First-principles data

Q: What does DFT-HSE06 give for the (100) face of Cs$_4$RhO$_4$ (cesium rhodium oxide) in I4/m (8.6-Å-thick slab) (remark: not the ground state)?
A: The specific surface energy is 0.3 J m⁻².

Q: What does DFT-HSE06 give for a $\mathrm{Va_{Ge}}^{0}$ center (site 2 of 3) in ZrNi$_6$Ge$_6$ (zirconium nickel germanide) in P$\bar{3}$1m (39-atom supercell)?
A: The density of states N(E) averaged over approximately E$_F$ ± 0.4 eV is 0.458 states/eV per atom.

Task: estimate the PET-OMat-S (machine-learned potential) result for Zr7TiSi4 in Amm2.
Answer: polycrystalline transverse sound velocity 3.811 km s⁻¹ and Debye characteristic temperature from elastic data 470.2 K

Q: What does DFT-PBEsol give for Cu4 La3 S4 Te4 Y1 in P1?
A: The formation enthalpy is -1.3 eV atom⁻¹.

Q: What does G0W0+BSE give for the C3 Si2 Ti1 (010) surface in Imm2 (9.6-Å-thick slab)?
A: The exciton binding energy (lowest direct state) is 0.492 eV and the E$_X$ (lowest bright state) is 0.815 eV.

Q: What does DFT-r2SCAN give for a $\mathrm{Va_{Pd}}^{0}$ center (site 3 of 5) in RhPd$_{12}$Ag$_3$ intermetallic in P4/mmm (32-atom supercell)?
A: The largest local spin magnetic moment μ$_{spin}$ is 1.378 μB.

Task: estimate the DFT-HSE06 result for Cd1 N2 Si1 in Pna2$_1$.
Answer: mean atomic volume 12 Å³/atom

Task: estimate the DFT-PBEsol result for the (100) face of SrRhZn intermetallic in P4/nmm (4.5-Å-thick slab) (remark: doubtful).
Answer: density of states N(E) averaged over approximately E$_F$ ± 0.2 eV 0.628 states/eV per atom

Q: What does PBEsol+SOC give for the (100) surface of Eu2CN2Cl2 in C2/m (9.4 Å film)?
A: The IP is 1.7 eV.

Task: estimate the r²SCAN+D4 result for a $\mathrm{In_{As}}^{0}$ center (site 2 of 2) in As1 Ga1 In1 P1 in P2 (24-atom supercell, referenced to the pure elements) (remark: doubtful).
Answer: ΔE$_f$ 2.3 eV

Task: estimate the MS2 result for the (001) surface of RuGeSi in P4/nmm (10.7 Å film) (remark: doubtful).
Answer: E$_{vac}$ − E$_F$ 4.8 eV

Q: What does DFT-r2SCAN give for a $\mathrm{Va_{Sc}}^{0}$ center (20-fold site) in Sc$_3$Fe$_7$Ga$_2$ intermetallic in C2/m (36-atom supercell)?
A: The mean radial displacement of the defect's first coordination shell (positive outward) is -0.013 angstrom and the maximum change in position of a host atom is 0.105 angstrom.